Computed values

1. diamond(111), with one H on each top C atom, etch step (*C)3CH + CF3(g) → (*C)3C• + CHF3(g) (CF3• taking H), 0.88 nm² cell: r2SCAN+rVV10 zero-point correction to the activation barrier (from the adsorbed state) -0.15 eV, zero-point correction to the transition-state energy (relative to the separated reactants) -0.15 eV, zero-point correction to the adsorption energy before reaction 0 eV, zero-point correction to the reaction energy (from the separated reactants to the separated products) 0.01 eV
2. (101) surface of α-cristobalite SiO2 with 4.9 Q³ silanols per nm², reaction Zn-O-H* + ZnEt2 → Zn-O-ZnEt* + C2H6 (next cycle's ligand exchange; following O-H* + ZnMe2 → O-ZnMe* + CH4 and then O-ZnMe* + H2O → O-Zn(OH)* + CH4; the grafted Zn is bonded to one O and one OH of the surface), lateral cell size 1.63 nm²: r2SCAN+rVV10 (remark: the reference surface relaxed to a lower form) zero-point correction to the activation barrier (from the adsorbed state) -0.11 eV, zero-point correction to the transition-state energy (relative to the separated reactants) -0.08 eV, zero-point correction to the adsorption energy before reaction 0.03 eV, zero-point correction to the reaction energy (from the separated reactants to the separated products) 0.03 eV
3. GaN(10-10) passivated with a single NH2 on every outermost Ga and a single H on every outermost N, etch step *Ga + *NH2 + HCl(g) + H2O(g) → *Ga-Cl + H2O(g) + NH3(g) (HCl turning NH2 into NH3, with H2O as the proton's relay), 0.99 nm² slab model: r2SCAN+rVV10 (remark: the saddle covers only a later part of the step) zero-point correction to the activation barrier (from the start of the path) 0.00 eV, zero-point correction to the transition-state energy (relative to the separated reactants) 0.25 eV
4. InN (10-10) surface, otherwise clean, reaction GaCl2* → GaCl* + Cl* (decomposition of an adsorbed fragment; the group's Cl moves to a surface In atom that is three or more bonds from its site, and its Ga atom bonds to a surface N atom that is two bonds from its site) at two bonded surface atoms (In-H and N-GaCl2), lateral cell area of 1.61 nm²: r2SCAN+rVV10 (remark: the surface rearranged as it relaxed) zero-point correction to the activation barrier (from the start of the path) -0.02 eV
5. hydrogen-covered silicon (110) surface, reaction H* + H* → H2(g) (recombinative desorption) at two top atoms that face each other across a trough (Si-H and Si-H), lateral cell area of 1.25 nm²: r2SCAN+rVV10 zero-point correction to the activation barrier -0.10 eV, zero-point correction to the reaction energy (to the separated products) -0.16 eV
6. clean Ir(111), reaction Et* → CH2=CH2* + H* (ligand's decomposition on a metal; following C2H6 → Et* + H), lateral cell area of 1.02 nm²: r2SCAN+rVV10 zero-point correction to the activation barrier -0.13 eV, zero-point correction to the reaction energy -0.09 eV
7. Al0.5Ga0.5N(0001) that is otherwise H-covered, reaction NH2* + H* → NH3(g) (recombinative desorption) at two neighbouring top atoms (Ga-NH2 and Ga-H), 3/4 of top-layer atoms capped by H, 1.02 nm² supercell: r2SCAN+rVV10 (remark: one random arrangement of the alloy; the surface rearranged as it relaxed) zero-point correction to the activation barrier (from the start of the path) -0.10 eV
8. hydroxylated anatase-phase TiO2 (001), terminal OH site density 4.7 per nm², reaction O-H* + TiF4 → O-TiF3* + HF (first ligand exchange), lateral cell area of 1.28 nm²: r2SCAN+rVV10 (remark: the saddle covers only part of the step) zero-point correction to the activation barrier (from the adsorbed state) -0.09 eV, zero-point correction to the transition-state energy (relative to the separated reactants) -0.03 eV
9. AlN(0001), with three F for every four top Al atoms, etch step *AlF2 + *N + HF(g) + H2O(g) → *AlF2-F + *N-H + H2O(g) (HF splitting its H-F bond over AlF2 and N, with H2O as the proton's relay), 1.00 nm² slab model: r2SCAN+rVV10 (remark: the polar slab has an unscreened field; the saddle covers only a later part of the step) zero-point correction to the activation barrier (from the adsorbed state) -0.15 eV, zero-point correction to the transition-state energy (relative to the separated reactants) 0.08 eV
10. Si0.5Ge0.5(100)-2×1 with one H saturating the dangling bond of each dimer atom, etch step Cl2(g) → Cl (on a further Ge) + Cl (on a further Si), with the surface's Si-Ge parted (the first reaction of Cl2 near the Ge-Si back bond of (*Ge)(*Si)(*SiH)GeH), at a site with one Ge that starts bonded to H at 1.54, Si at 2.40, Si at 2.46 and Ge at 2.44 Å, 1.22 nm² cell: r2SCAN+rVV10 (remark: one random arrangement of the alloy) zero-point correction to the activation barrier (from the adsorbed state) 0.02 eV, zero-point correction to the transition-state energy (relative to the separated reactants) 0.01 eV, zero-point correction to the adsorption energy before reaction 0 eV, zero-point correction to the reaction energy (from the separated reactants to the product) 0.03 eV
11. Ge(111), with one H on each top Ge atom, etch step (*Ge)GeH3 + H2O(g) → *GeH + GeH3(OH)(g) (H2O breaking the last Ge-Ge back bond), 1.25 nm² cell: r2SCAN+rVV10 zero-point correction to the activation barrier (from the adsorbed state) 0.02 eV, zero-point correction to the transition-state energy (relative to the separated reactants) 0.08 eV, zero-point correction to the adsorption energy before reaction 0.06 eV, zero-point correction to the reaction energy (from the separated reactants to the separated products) -0.02 eV
12. clean Cu(111), reaction MoF6 → MoF5* + F* (dissociative adsorption), lateral cell area of 0.88 nm²: r2SCAN+rVV10 (remark: its electronic state is in doubt) zero-point correction to the activation barrier (from the adsorbed state) -0.01 eV, zero-point correction to the transition-state energy (relative to the separated reactants) -0.04 eV
13. 4H-SiC(000-1) passivated with hydrogen except at the sites involved, reaction F* + H* → HF(g) (recombinative desorption) at two neighbouring top atoms (C-F and C-H), lateral cell size 0.98 nm²: r2SCAN+rVV10 zero-point correction to the activation barrier -0.19 eV, zero-point correction to the reaction energy (to the separated products) -0.12 eV
14. hydroxylated monoclinic HfO2(-111), with 2.3 terminal OH and 2.3 bridging OH per nm², reaction O-H* + O-SiH(NMe2)2* → (O)2SiH(NMe2)* + HNMe2 (later ligand exchange; following O-H* + SiH(NMe2)3 → O-SiH(NMe2)2* + HNMe2; the grafted Si is bonded to one O of the surface), lateral cell size 1.31 nm²: r2SCAN+rVV10 (remark: other bonds change too) zero-point correction to the activation barrier -0.12 eV, zero-point correction to the reaction energy (to the separated products) -0.07 eV
15. bare ZnS(110) (zinc-blende phase), etch step *SH + *SH → *S + H2S(g) (H2S forming from SH and a neighbouring SH; once the site has reacted with 2 HBr), A = 1.22 nm² per surface cell: r2SCAN+rVV10 (remark: the initial surface may have a lower form) zero-point correction to the activation barrier -0.03 eV, zero-point correction to the reaction energy (to the separated products) -0.07 eV
16. clean GaSb(110), reaction Te (adatom) + Sb (top layer) → Te (top layer) + Sb (adatom) (an adatom's exchange into the top layer), 1.58 nm² cell: r2SCAN+rVV10 zero-point correction to the activation barrier -0.01 eV
17. clean InP(110), etch step *InF + F2(g) → *InF-F + F (on 1 P), where F is shared with In (F2 splitting its F-F bond; once the site has reacted with 1 F2), A = 1.47 nm² per surface cell: r2SCAN+rVV10 (remark: the saddle covers only a later part of the step) zero-point correction to the activation barrier (from the start of the path) 0.00 eV, zero-point correction to the transition-state energy (relative to the separated reactants) 0.04 eV
18. bare Pt(111), reaction O2 → O* + O* (dissociative adsorption), 1.07 nm² cell: r2SCAN+rVV10 (remark: its electronic state is in doubt) zero-point correction to the activation barrier (from the adsorbed state) -0.04 eV, zero-point correction to the transition-state energy (relative to the separated reactants) 0.01 eV, zero-point correction to the adsorption energy before reaction 0.05 eV, zero-point correction to the reaction energy (from the separated reactants to the product) 0.02 eV
19. hydroxylated β-Ga2O3(010), with 5.8 terminal OH and 5.8 bridging OH per nm², reaction O-H* + Sn(NMe2)4 → O-Sn(NMe2)3* + HNMe2 (first ligand exchange), 1.37 nm² cell: r2SCAN+rVV10 zero-point correction to the activation barrier (from the adsorbed state) -0.08 eV, zero-point correction to the transition-state energy (relative to the separated reactants) -0.06 eV, zero-point correction to the adsorption energy before reaction 0.02 eV, zero-point correction to the reaction energy (from the separated reactants to the separated products) 0.01 eV
20. amorphous HfF4, ligand transfer F* + SiCl(CH3)3 → Cl* + SiF(CH3)3, which hands Cl to a top Hf atom (originally bonded to 6 F), 1.39 nm² cell: r2SCAN+rVV10 (remark: one site of one small amorphous model) zero-point correction to the activation barrier (from the adsorbed state) -0.02 eV, zero-point correction to the transition-state energy (relative to the separated reactants) -0.01 eV, zero-point correction to the adsorption energy before reaction 0.01 eV, zero-point correction to the reaction energy (from the separated reactants to the separated products) 0.01 eV
21. fluorinated (0001)-oriented alpha-phase Al2O3, fluorine areal density 15.3×10¹⁴ cm⁻², ligand transfer F* + SiFCl3 → Cl* + SiF2Cl2, which hands Cl to a top Al atom (originally bonded to 3 O and 3 F), A = 1.37 nm² per surface cell: r2SCAN+rVV10 zero-point correction to the activation barrier (from the adsorbed state) -0.04 eV, zero-point correction to the transition-state energy (relative to the separated reactants) -0.04 eV, zero-point correction to the adsorption energy before reaction 0 eV
22. CdF2 (111), ligand transfer F* + SiHCl(CH3)2 → Cl* + SiHF(CH3)2, which hands Cl to a top Cd atom (originally bonded to 7 F), A = 1.50 nm² per surface cell: r2SCAN+rVV10 zero-point correction to the activation barrier (from the adsorbed state) 0.00 eV, zero-point correction to the transition-state energy (relative to the separated reactants) 0.01 eV, zero-point correction to the adsorption energy before reaction 0.02 eV, zero-point correction to the reaction energy (from the separated reactants to the separated products) 0.01 eV
23. β-Si3N4(0001) with 6.0 NH2 and 6.0 NH per nm², reaction Ga-N-H* + AlCl3 → Ga-N-AlCl2* + HCl (next cycle's ligand exchange; following N-H* + GaMe3 → N-GaMe2* + CH4 and then N-GaMe2* + NH3 → N-GaMe(NH2)* + CH4 and then N-GaMe(NH2)* + NH3 → N-Ga(NH2)2* + CH4; the grafted Ga is bonded to one N and one NH2 of the surface), 1.50 nm² cell: r2SCAN+rVV10 (remark: other bonds change too) zero-point correction to the activation barrier (from the adsorbed state) -0.09 eV, zero-point correction to the transition-state energy (relative to the separated reactants) -0.05 eV, zero-point correction to the reaction energy (from the separated reactants to the separated products) -0.11 eV
24. ZnF2 (110), ligand transfer F* + SiCl(CH3)3 → Cl* + SiF(CH3)3, which hands Cl to a top Zn atom (originally bonded to 5 F), A = 1.65 nm² per surface cell: r2SCAN+rVV10 zero-point correction to the activation barrier (from the adsorbed state) -0.02 eV, zero-point correction to the transition-state energy (relative to the separated reactants) -0.02 eV, zero-point correction to the adsorption energy before reaction 0 eV, zero-point correction to the reaction energy (from the separated reactants to the separated products) 0.01 eV
25. hydroxylated monoclinic ZrO2(001), with 7.5 bridging OH per nm², reaction O-H* + O-Ta(NMe2)4* → (O)2Ta(NMe2)3* + HNMe2 (later ligand exchange; following O-H* + Ta(NMe2)5 → O-Ta(NMe2)4* + HNMe2; the grafted Ta is bonded to two O of the surface), lateral cell size 1.07 nm²: r2SCAN+rVV10 zero-point correction to the activation barrier -0.08 eV
26. unpassivated clean GaAs(110) surface, reaction AsH3(g) → AsH2* + H* (dissociative adsorption; AsH2 goes to the Ga atom and H to the As atom) at two top atoms that face each other across a trough (bare Ga and bare As), lateral cell area of 1.35 nm²: r2SCAN+rVV10 zero-point correction to the activation barrier (from the adsorbed state) -0.10 eV, zero-point correction to the transition-state energy (relative to the separated reactants) -0.04 eV, zero-point correction to the adsorption energy before reaction 0.06 eV, zero-point correction to the reaction energy (from the separated reactants to the product) 0.04 eV
27. clean MgO(100) surface, etch step CF4(g) → CF3 (on 1 Mg and 1 O) + F (on 1 Mg), with the surface's Mg-O parted (CF4 breaking its C-F bond), 1.41 nm² slab model: r2SCAN+rVV10 zero-point correction to the activation barrier (from the adsorbed state) -0.08 eV, zero-point correction to the transition-state energy (relative to the separated reactants) -0.05 eV, zero-point correction to the adsorption energy before reaction 0.02 eV, zero-point correction to the reaction energy (from the separated reactants to the product) 0.01 eV
28. clean Co(0001), reaction NMe2* + H* → HNMe2 (ligand's removal by adsorbed hydrogen; following HNMe2 → NMe2* + H*), lateral cell area of 0.84 nm²: r2SCAN+rVV10 zero-point correction to the activation barrier -0.02 eV, zero-point correction to the reaction energy (to the separated products) 0.14 eV
29. fluorinated In2O3(111) surface of the bixbyite phase at a F coverage of 3.4 nm⁻², ligand transfer F* + BCl3 → Cl* + BFCl2, which hands Cl to a top In atom (originally bonded to 3 O and 3 F), A = 1.78 nm² per surface cell: r2SCAN+rVV10 (remark: the reagent may bind far more strongly at the surface's O) zero-point correction to the activation barrier (from the adsorbed state) -0.01 eV, zero-point correction to the adsorption energy before reaction 0.05 eV
30. Ti(0001) with 3.4 I per nm² on its terrace, etch step *TiI2 + *I → TiI3(g) (the Ti is an adatom, and takes I from the terrace), 1.19 nm² cell: r2SCAN+rVV10 (remark: r2SCAN+rVV10's magnetism here may be an artefact; the saddle may be that of another motion) zero-point correction to the activation barrier -0.01 eV
31. GaN (10-10) surface, otherwise clean, reaction H* + H* → H2(g) (recombinative desorption) at two bonded surface atoms (Sc-H and N-H), lateral cell area of 1.32 nm²: r2SCAN+rVV10 zero-point correction to the activation barrier -0.07 eV, zero-point correction to the reaction energy (to the separated products) -0.16 eV
32. bare tetragonal SrTiO3(001), SrO-ended, etch step CF4(g) → CF3 (on 1 O and 1 Sr) + F (on 4 Sr and 1 Ti), with the surface's Ti-O, Sr-O and Sr-O parted (CF4 breaking its C-F bond), 1.21 nm² cell: r2SCAN+rVV10 zero-point correction to the activation barrier (from the adsorbed state) -0.08 eV, zero-point correction to the transition-state energy (relative to the separated reactants) -0.07 eV, zero-point correction to the adsorption energy before reaction 0.02 eV, zero-point correction to the reaction energy (from the separated reactants to the product) -0.01 eV